Computed values

formula	system	method	remark	result
wurtzite ZnO	Ag<sub>Zn</sub>–H<sub>i</sub> complex, defect charge of 0	r2SCAN	-	Bader charge of Zn (one atom 3.4 Å from the defect's centre) 1.27 e; Bader charge of Zn (one atom 3.5 Å from the defect's centre) 1.27 e; Bader charge of Zn (mean over 2 atoms 3.6 Å from the defect's centre) 1.27 e; Bader charge of O (mean over 2 atoms 4.0 Å from the defect's centre) -1.27 e
amorphous InGaZnO<sub>4</sub> surface with OH at an areal density of 6.9 nm⁻²	surface Zn atom (bonded to 3 O, and to O of the adsorbate; 0.8 Å below the adsorbate-free surface's top heavy atom) beside intact adsorbed MoO2Cl2, coverage = 0.86/nm2	r²SCAN on r²SCAN+rVV10 geometries	one small patch, and a learned potential made the glass; the surface is metastable, as it has a lower form; partly dissociated, with a bond stretched by over 18%; at best metastable, as a reacted form is lower; a bond of the surface opens	Bader charge of Zn (ground state) 1.34 e; Bader charge of Zn (with the core hole, counting its charge) 1.95 e